- monoclinic zirconium dioxide, Nb on the Zr site next to Sr on the Zr site (Nb_Zr–Sr_Zr), charge -2, spin 1/2, about C1 symmetry, nucleus: O with 1 Nb at 1.94 Å, 1 Zr at 1.99 Å and 1 Sr at 2.29 Å, 1.94 Å from the atom with the most spin: HSE06 isotropic ¹⁷O hyperfine constant A_iso 2.50 MHz, anisotropic ¹⁷O hyperfine coupling constant b (A∥ = a + 2b) -1.92 MHz, electric quadrupole interaction constant eQV_zz/h of O-17 2.39 MHz, EFG asymmetry parameter η 0.36, spin-up minus spin-down electron count in the atom's Voronoi cell 0.008 electrons, atomic p spin population ρp (PAW sphere) -0.007 electrons
- sapphire (aluminum oxide), Cl on the O site next to Ge on the Al site (Cl_O–Ge_Al), charge -1, spin 1/2, about C1 symmetry, nucleus: O with 4 Al at 1.87 to 1.99 Å, 2.78 Å from the atom with the most spin, mean of 2 alike: r2SCAN on HSE06 geometries (remark: in a test radical the isotropic part was over 25% off the all-electron value) isotropic ¹⁷O hyperfine constant A_iso -61.1 MHz, anisotropic ¹⁷O hyperfine coupling constant b (A∥ = a + 2b) -6.32 MHz
- hafnon (hafnium orthosilicate), N on the O site next to P on the Si site (N_O–P_Si), charge -1, spin 1/2, about C1 symmetry, nucleus: O with 1 Si at 1.61 Å and 2 Hf at 2.18 to 2.19 Å, 2.19 Å from the atom with the most spin, the higher in isotropic coupling's size of 2 such: r2SCAN on HSE06 geometries (remark: this charge is never the stable one; in a test radical the isotropic part was over 25% off the all-electron value) isotropic ¹⁷O hyperfine constant A_iso 2.73 MHz, anisotropic ¹⁷O hyperfine coupling constant b (A∥ = a + 2b) -0.93 MHz
- baddeleyite-type hafnia, Nb on the Hf site next to an O-site vacancy (Nb_Hf–V_O), charge -3, spin 1, on the O site with 3 Hf at a mean 2.08 Å, about C1 symmetry, nucleus: O with 2 Hf at 1.99 to 2.06 Å and 1 Nb at 2.10 Å, 2.1 Å from the atom with the most spin: PBEsol on HSE06 geometries (remark: the ground state is unsure) isotropic ¹⁷O hyperfine constant A_iso 3.44 MHz, anisotropic ¹⁷O hyperfine coupling constant b (A∥ = a + 2b) 1.37 MHz, electric quadrupole interaction constant eQV_zz/h of O-17 -1.09 MHz, spin-up minus spin-down electron count in the atom's Voronoi cell 0.084 electrons
- rocksalt magnesia, F on the O site next to a Mg-site vacancy (F_O–V_Mg), charge +2, spin 3/2, about C2v symmetry, nucleus: O with 5 Mg at 2.14 to 2.25 Å, with the most spin, mean of 2 alike: HSE06 (remark: HSE06, which gave the structure, may spread the hole too far) isotropic ¹⁷O hyperfine constant A_iso -14.7 MHz, anisotropic ¹⁷O hyperfine coupling constant b (A∥ = a + 2b) -37.9 MHz, electric quadrupole interaction constant eQV_zz/h of O-17 -14.4 MHz, EFG asymmetry parameter η 0.04, spin-up minus spin-down electron count in the atom's Voronoi cell 0.770 electrons, site-projected net spin of s character (PAW sphere) 0.011 electrons
- alpha-quartz silicon dioxide (space group No. 154), Sn on the Si site next to the Cu interstitial (Sn_Si–Cu_i), charge +2, spin 1/2, about C1 symmetry, nucleus: O with 2 Si at 1.62 to 1.65 Å, 2.58 Å from the atom with the most spin: DD-PBE0 on HSE06 geometries isotropic ¹⁷O hyperfine constant A_iso -7.19 MHz, anisotropic ¹⁷O hyperfine coupling constant b (A∥ = a + 2b) -1.77 MHz, electric quadrupole interaction constant eQV_zz/h of O-17 -4.98 MHz, spin-up minus spin-down electron count in the atom's Voronoi cell 0.007 electrons
- HZO (HfZrO4) (space group No. 7), W on the Hf site (W_Hf), polar orthorhombic phase, Hf and Zr in alternate (001) planes, charge +1, spin 1/2, about C1 symmetry, nucleus: O with 1 W at 2.03 Å, 1 Hf at 2.09 Å and 1 Zr at 2.20 Å, 2.03 Å from the atom with the most spin: PBEsol on HSE06 geometries isotropic ¹⁷O hyperfine constant A_iso 1.14 MHz, anisotropic ¹⁷O hyperfine coupling constant b (A∥ = a + 2b) -3.29 MHz, electric quadrupole interaction constant eQV_zz/h of O-17 2.71 MHz, spin-up minus spin-down electron count in the atom's Voronoi cell 0.027 electrons
- wurtzite zinc(II) oxide (space group No. 186), Ag on the Zn site next to Ga on the Zn site (Ag_Zn–Ga_Zn), charge +1, spin 1/2, about C1 symmetry, nucleus: O with 3 Zn at 1.97 to 1.99 Å and 1 Ag at 2.15 Å, 2.15 Å from the atom with the most spin: HSE06 isotropic ¹⁷O hyperfine constant A_iso -51.2 MHz, anisotropic ¹⁷O hyperfine coupling constant b (A∥ = a + 2b) -36.2 MHz, electric quadrupole interaction constant eQV_zz/h of O-17 -3.66 MHz, EFG asymmetry parameter η 0.06, spin-up minus spin-down electron count in the atom's Voronoi cell 0.216 electrons, site-projected net spin of s character (PAW sphere) 0.008 electrons
- Si2N2O (space group Cmc21), Co on Si's site, charge -1, spin 2, about C1 symmetry, nucleus: O with 1 Si at 1.59 Å and 1 Co at 1.79 Å, 1.79 Å from the atom with the most spin: DD-PBE0 on HSE06 geometries isotropic ¹⁷O hyperfine constant A_iso -20.5 MHz, anisotropic ¹⁷O hyperfine coupling constant b (A∥ = a + 2b) -2.75 MHz, electric quadrupole interaction constant eQV_zz/h of O-17 -3.25 MHz, spin-up minus spin-down electron count in the atom's Voronoi cell 0.178 electrons
- hexagonal La2O3 (space group P-3m1), F on O's site next to Ge on La's site, charge -1, spin 1/2, on the O site with 4 La at a mean 2.39 Å, about C1 symmetry, nucleus: O with 3 La at 2.25 to 2.34 Å, 2.65 Å from the atom with the most spin: DD-PBE0 on HSE06 geometries (remark: this charge is never the stable one) isotropic ¹⁷O hyperfine constant A_iso -9.39 MHz, anisotropic ¹⁷O hyperfine coupling constant b (A∥ = a + 2b) -6.12 MHz, electric quadrupole interaction constant eQV_zz/h of O-17 -1.31 MHz, spin-up minus spin-down electron count in the atom's Voronoi cell 0.052 electrons
- monoclinic gallium(III) oxide, In on the Ga site next to Mg on the Ga site (In_Ga–Mg_Ga), charge +1, spin 1, on the Ga site with 6 O at a mean 2.00 Å and the Ga site with 6 O at a mean 2.00 Å, about C1 symmetry, nucleus: O with 2 Ga at 1.91 to 2.10 Å and 1 Mg at 2.12 Å, 3.17 Å from the atom with the most spin: PBEsol on HSE06 geometries isotropic ¹⁷O hyperfine constant A_iso -11.6 MHz, anisotropic ¹⁷O hyperfine coupling constant b (A∥ = a + 2b) -40.8 MHz, electric quadrupole interaction constant eQV_zz/h of O-17 -7.04 MHz, spin-up minus spin-down electron count in the atom's Voronoi cell 0.560 electrons
- rutile titania (space group No. 136), Pd on the Ti site (Pd_Ti), charge +2, spin 1, about Cs symmetry, nucleus: O with 3 Ti at 1.91 to 2.04 Å, 2.76 Å from the atom with the most spin, mean of 4 alike: PBEsol on HSE06 geometries (remark: a lower, rearranged state exists) isotropic ¹⁷O hyperfine constant A_iso -1.03 MHz, anisotropic ¹⁷O hyperfine coupling constant b (A∥ = a + 2b) -2.64 MHz, electric quadrupole interaction constant eQV_zz/h of O-17 0.90 MHz, spin-up minus spin-down electron count in the atom's Voronoi cell 0.033 electrons
- C-type yttria, Sb on the Y site (Sb_Y), charge -3, spin 1/2, on the Y site with 6 O at a mean 2.28 Å, about C2 symmetry, nucleus: O with 1 Sb at 2.15 Å and 3 Y at 2.15 to 2.18 Å, 2.15 Å from the atom with the most spin, mean of 2 alike: PBEsol on HSE06 geometries (remark: this charge is never the stable one) isotropic ¹⁷O hyperfine constant A_iso -20.2 MHz, anisotropic ¹⁷O hyperfine coupling constant b (A∥ = a + 2b) -12.7 MHz, electric quadrupole interaction constant eQV_zz/h of O-17 -2.24 MHz, spin-up minus spin-down electron count in the atom's Voronoi cell 0.094 electrons